Simulation summary

Within RPBE//rev-vdW-DF2, atomic Cl adsorbed on Si-terminated C54-TiSi2(111) precovered with 10.3 Cl per nm² (1.36 nm² cell) (remark: the same calculation in rev-vdW-DF2 missed its lab check on clean surfaces; the surface itself rearranges; the layer rearranges into a lower form than its reference; the layer has a lower arrangement that the search missed; may include a further rebuilding of the surface) is found to have an adsorption energy (negative if bound) of -2.12 eV and a change in adsorption energy from the clean surface (positive if weaker) of 0.74 eV.
the decomposition of surface-bound W(CH3)2 to surface-bound W(CH3) and CH3 on silicon-terminated tetragonal WSi2(112) was studied in RPBE//rev-vdW-DF2 (remark: no saddle, as the path falls straight to the products; the top lies below the separated reactants or products), where its energy of the proposed path's top above the adsorbed reactant equals -0.23 eV.
Within HSE06-D3(BJ)//r2SCAN+rVV10, the etch step (*Si)2(*SiH)SiH + H2O(g) + H2O(g) → (*Si)2SiH(OH) + *SiH2 + H2O(g) (H2O breaking the Si-Si dimer bond, with a second H2O as the proton's relay) on Si(100)-(2×1):H with one H on each dimer atom (1.18 nm² cell) (remark: not checked against measurements) is found to have a co-adsorption energy of both molecules before reaction (negative if bound) of -0.51 eV, a reaction energy (from the separated reactants to the separated products) of -0.67 eV, a reaction energy (from the separated reactants to the separated products, at the best site found) of -0.72 eV, a reaction energy (from the separated reactants to the adsorbed products, before desorption) of -0.96 eV and a desorption energy of the gaseous product of 0.29 eV.
Li-B co-doped wurtzite ZnO with 8.33% Li and 8.33% B on the cation sites (stress-free, one quasi-random Zn40Li4B4O48 cell, single domain) was studied in HSE (remark: the same calculation in r2SCAN+rVV10 missed its lab check), where its piezoelectric constant d33 equals 10.4 pm/V, its piezoelectric constant d31 equals -4.5 pm/V, its piezoelectric constant d15 equals -8.6 pm/V and its piezoelectric constant d33,f of a clamped film (along c) equals 6.63 pm/V.
A Cl atom (bonded to Si, and to Mo of the surface) of intact adsorbed SiMe3Cl on Mo(110)-(2×1) with 0.5 ML of O in threefold hollow sites (coverage 0.89 per nm²) was studied in r2SCAN ΔSCF on r2SCAN+rVV10 geometries (remark: not checked against measurements; at best metastable, as a reacted form is lower), where its core-level Cl 2p3/2 binding-energy shift (relative to Cl bonded to Si in gaseous SiMe3Cl, after adding the adsorbate-free surface's work function) equals -0.48 eV, its initial-state part of the Cl 2p3/2 shift (relative to Cl bonded to Si in gaseous SiMe3Cl, after adding the adsorbate-free surface's work function) equals 1.90 eV and its final-state (screening) part of the Cl 2p3/2 shift (relative to Cl bonded to Si in gaseous SiMe3Cl, after adding the adsorbate-free surface's work function) equals -2.38 eV.
gaseous LaOBr (name: bromooxolanthanum) was studied in ωB97X-D3(BJ), where its Hirshfeld charge on the La atom equals 0.97 e, its Hirshfeld charge on the O atom equals -0.60 e and its Hirshfeld charge on the Br atom equals -0.37 e.
Within r2SCAN-D4//ωB97X-D3(BJ), the gas-phase dissociative ionization e⁻ + (SiMeCl2)2 → CH3SiCl2SiCl2CH2⁺ (rearranged) + H + 2 e⁻ (parent molecule: 1,1,2,2-tetrachloro-1,2-dimethyldisilane) (remark: not checked against measurements) is found to have a thermochemical threshold energy at 0 K of 10.05 eV.
Within harmonic transition-state theory on optB88-vdW//rev-vdW-DF2, Mo(NH)Br* → Mo(NH)* + Br* on the Mo/N-terminated β-Mo2N(001) surface (remark: the same calculation in rev-vdW-DF2 missed its lab check on barriers; the program warned about an electronic state; the saddle has no imaginary mode on a rigid slab) is found to have a log10 of the backward rate constant in s⁻¹ (300 °C, per site at unit coverages) of 11.3.
Within ωB97M-V//ωB97X-D3(BJ), the gas-phase DI channel e⁻ + RuHF → 2e⁻ + RuH⁺ + F (remark: not checked against measurements; a ground state's spin is unsure) is found to have a thermochemical threshold energy at 0 K of 12.60 eV.
gaseous Ga(OiPr)2 (name: diisopropoxogallium) was studied in ωB97X-D3(BJ), where its zero-point energy equals 5.356 eV.
Within rev-vdW-DF2, the band of the O-H stretch of OH bonded to two Hf (one mode per cell) at the reacting site after the step OH* + EtSH → SEt* + H2O on hydroxyl-terminated monoclinic HfO2(-111) with 2.3 terminal and 2.3 bridged OH per nm² (1.3 nm² cell) (remark: such values missed their lab check in r2SCAN+rVV10; the product may have lower forms) is found to have a harmonic wavenumber of 3656 cm-1.
Within CCSD(T)//ωB97X-D3(BJ), Br⁻ production by DEA to gas-phase CH3Br with CH3 as the neutral fragment (remark: not checked against measurements) is found to have a thermochemical threshold energy at 0 K of -0.36 eV.
An O atom (bonded to 2 Ga and 1 Zn at 1.84 to 1.93 Å) in InGaZnO4 in the amorphous state (defect-free, quenched sample 4) was studied in HSE06 on r2SCAN geometries (remark: such values missed their lab check; a learned potential made the glass), where its quadrupole coupling C_Q of ¹⁷O equals 3.85 MHz.
Within r2SCAN ΔSCF, an O atom (neighbours In at 2.08 Å (which has 5 O), In at 2.11 Å (5 O), In at 2.24 Å (6 O), In at 2.29 Å (7 O); 2.52 Å from the defect) at interstitial H (charge -1; as H on metal; nearest metals In at 1.9 Å, In at 2.0 Å, In at 2.8 Å, In at 2.8 Å and In at 3.3 Å) in amorphous In2O3 (remark: not checked against measurements; a learned potential made the glass; usually not the lowest form at this charge; without the cell's charged background, about 0.2 eV higher per unit of positive charge) is found to have a core-level O 1s binding-energy shift (relative to its element's mean in the defect-free film) of -0.47 eV.
Within ωB97X-D3(BJ), the gas-phase oxygen transfer Ir(acac) + N2O → IrO(acac) + N2 (acac: acetylacetonate) is found to have a Hirshfeld charge on the Ir in the first reactant of 0.05 e, a N-O distance (reacting bond in the second reactant) of 1.18 Å, a N-O Mayer bond order (reacting bond in the second reactant) of 1.74 and a Hirshfeld charge on the N at the reaction site in the second reactant of 0.22 e.
the gas-phase reaction MoO2Br2 + Si(OH)(OSiH3)3 → MoO2(OH)Br + SiBr(OSiH3)3 (second reactant: a molecular model of a lone silanol; surface modeled: silica) was studied in PW6B95-D3(BJ)//ωB97X-D3(BJ) (remark: not checked against measurements), where its activation enthalpy at 298 K (from separated reactants, singlet path) equals 73.0 kJ/mol.
the gas-phase dissociative electron attachment e⁻ + SnH2(iPr) → SnH2⁻ + iPr was studied in B2GP-PLYP-D3(BJ)//ωB97X-D3(BJ) (remark: not checked against measurements), where its thermochemical threshold energy at 0 K equals 0.28 eV.
Within r2SCAN+rVV10, zinc blende GaN co-doped with 8.33% Zn and 4.17% Nb on the cation sites (stress-free, one quasi-random Ga42Zn4Nb2N48 cell) is found to have a mean Bader charge of Ga of 1.65 e, a mean Bader charge of Nb of 2.36 e, a mean Bader charge of Zn of 1.10 e and a mean Bader charge of N of -1.63 e.
An O atom (bonded to 3 In and 1 Zn; to 3 In without the defect; 3.26 Å from the defect) at interstitial H (charge +1; as a hydroxyl; nearest metals In at 2.4 Å, In at 2.6 Å, Ga at 2.7 Å, In at 3.1 Å and In at 3.3 Å) in amorphous In-Ga-Zn oxide (In:Ga:Zn = 2:2:1) was studied in r²SCAN (remark: such values missed their lab check; a learned potential made the glass; includes a lasting rearrangement of the glass), where its quadrupole coupling C_Q of ¹⁷O equals -2.51 MHz and its field-gradient asymmetry η equals 0.52.
Within r2SCAN+rVV10, the reaction Hf-O + H2 → Hf-H + H-O of one molecule with one Hf-O bond in HfSiO4 in the amorphous state (at one 2.24 Å bond picked as typical, with the attacked Hf bonded to 6 O, and the leaving O to 1 Si and 2 Hf at angles of 104° and 127° to the bond) (remark: this method missed its lab check on reaction energies; a learned potential made the glass; other bonds change too; the search is unsure in glasses with a metal; the attacked bond doesn't fully break) is found to have a free energy of reaction (each gas at 1 bar, 25 °C) of 1.97 eV, a free energy of reaction (each gas at 1 bar, 400 °C) of 2.47 eV and a free energy of reaction (each gas at 1 bar, 900 °C) of 3.13 eV.
Within PBE0-D3(BJ)//ωB97X-D3(BJ), F⁻ production by DEA to gas-phase SiOF2 with SiOF as the neutral fragment (remark: not checked against measurements) is found to have a thermochemical threshold energy at 0 K of 2.74 eV.
Within r2SCAN on r2SCAN+rVV10 geometries, a Cl atom (in Cl3Hf; bonded to Hf, and to Ti of the surface; one of 3 alike) of the adsorbed product of the step HfCl4 → HfCl3* + Cl* on pristine TiN(100) (coverage 0.86 per nm²) (remark: the program warned about the relaxation's electronic state; the product may have lower forms) is found to have a Bader charge of Cl (ground state) of -0.64 e, a Bader charge of Cl (with the core hole, counting its charge) of -0.05 e, an adsorbate's gain of Bader electrons with the core hole (which overstates the charge transfer) of 0.73 and a range of the initial-state Cl 2p3/2 shifts over the like atoms (highest less lowest) of 0.05 eV.
gaseous AsH(NMe2) (name: (dimethylamido)hydridoarsenic) was studied in ωB97M-V//ωB97X-D3(BJ), where its As 4p share of the extra electron's orbital in the relaxed anion equals 96 % and its root-mean-square radius of the extra electron's orbital in the relaxed anion equals 1.8 Å.
An O atom (bonded to 3 In and 1 Zn; 3.40 Å from the defect) at interstitial H (charge +1; as a hydroxyl; nearest metals In at 2.6 Å, In at 2.7 Å, In at 2.8 Å, Ga at 2.8 Å and In at 2.9 Å) in amorphous indium gallium zinc oxide with an atomic ratio of In:Ga:Zn = 3:1:2 was studied in r²SCAN (remark: not checked against measurements; a learned potential made the glass; without the cell's charged background, about 0.2 eV higher per unit of positive charge; with the core hole its sign may differ), where its initial-state O 1s binding-energy shift (relative to its element's mean in the defect-free film) equals 0.06 eV and its initial-state O 1s binding-energy shift (relative to the same atom without the defect) equals 0.29 eV.
An O atom (neighbours Zn at 2.00 Å (which has 4 O), In at 2.19 Å (5 O), In at 2.21 Å (4 O), In at 2.23 Å (6 O); 3.14 Å from the defect) at an O vacancy (charge +1; the missing O was bonded to 1 In and 2 Ga; nearest metals Ga at 1.8 Å, In at 1.9 Å, Ga at 2.9 Å, In at 3.0 Å and Zn at 3.3 Å) in amorphous indium gallium zinc oxide with an atomic ratio of In:Ga:Zn = 4:2:3 was studied in r²SCAN (remark: not checked against measurements; a learned potential made the glass; this form is never the stable one in HSE06), where its isotropic ¹⁷O hyperfine coupling equals -36.4 MHz, its principal ¹⁷O hyperfine value (smallest in size) equals -26.2 MHz, its principal ¹⁷O hyperfine value (middle in size) equals -26.4 MHz and its principal ¹⁷O hyperfine value (largest in size) equals -56.7 MHz.
Within HSE06-D3(BJ)//r2SCAN+rVV10, the reaction MoO2Cl* + H2 → MoHOCl(OH)* on a-Ta2O5 (4.7 OH/nm²) bearing O-MoO2Cl* from O-H* + MoO2Cl2 → O-MoO2Cl* + HCl (1.27 nm² cell) (remark: not checked against measurements; one patch of a glass that a learned potential made; the precursor's own reaction is doubtful; the reference surface relaxed to a lower form; the slab has a lower form) is found to have a transition-state energy (relative to the separated reactants) of 1.46 eV and a reaction energy (from the separated reactants to the adsorbed products) of 0.15 eV.
MoCl5 on bare C-type (bixbyite) Y2O3(111) (coverage 0.52 per nm², reacted: split into MoCl4 (on O and Y) and Cl (on Y), 1 Mo-Cl bond opened) was studied in r2SCAN+rVV10 (remark: not checked against measurements; other products may be lower), where its reactive adsorption energy from the gas (negative if exothermic) equals -4.59 eV.
Within HSE, vacancy-compensated Sm-doped Hf0.5Zr0.5O2 (monoclinic, P21/c) with 18.8% Sm on cation sites and 4.69% vacancies on O sites (stress-free, one quasi-random Hf13Zr13Sm6O61 cell) is found to have a mean static permittivity (at fixed strain) of 18.1, a lowest principal static permittivity (at fixed strain) of 16.0, a middle principal static permittivity (at fixed strain) of 18.6 and a highest principal static permittivity (at fixed strain) of 19.5.
Lithium at an interstitial site complexed with boron at the silicon position (Li_i–B_Si) in low quartz (silicon(IV) oxide) (charge 0, C1 but nearly C2 symmetry, local vibrational mode: the 2nd highest of 4, mostly of atoms other than the defect's B, in a phonon gap) was studied in r²SCAN, where its share of the mode's kinetic energy (on an O 1.52 Å from the defect's B, the higher in share of 2 such) equals 0.31, its share of the mode's kinetic energy (on an O 1.52 Å from the defect's B, the lower in share of 2 such) equals 0.30, its share of the mode's kinetic energy (on a nearby Si, the higher in share of 2 such) equals 0.16 and its share of the mode's kinetic energy (on a nearby Si, the lower in share of 2 such) equals 0.16.
Within r2SCAN+rVV10, a C atom (in C2F3O2; bonded to 2 O and C) of the adsorbed product of the step OH* + CF3COOH → O2CCF3* + H2O on hydroxylated α-Al2O3(0001), with 15.3 bridging OH per nm² (coverage 0.73 per nm²) (remark: the product may have lower forms) is found to have a shortest bond length C-O of 1.22 Å, a longest bond length C-O of 1.29 Å, a bond length C-C of 1.57 Å and a height above the adsorbate-free surface's top heavy atom of 1.6 Å.
C outdiffusion at Ir(211) (stepped surface) (1.4 C atoms/nm², from its most stable site 2.15 to 4.3 Å deep to that up to 2.15 Å deep) was studied in RPBE on rescaled rev-vdW-DF2 geometries, where its overall barrier (without zero-point energy) equals 1.40 eV.
Within r2SCAN+rVV10, wurtzite AlN containing 4.17 at.% indium relative to total cations (stress-free, one quasi-random Al46In2N48 cell, single domain) (remark: this method missed its lab check) is found to have a piezoelectric constant d33 of 5.1 pm/V, a piezoelectric constant d31 of -2.1 pm/V, a piezoelectric constant d15 of -2.8 pm/V and a piezoelectric constant d33,f of a clamped film (along c) of 3.87 pm/V.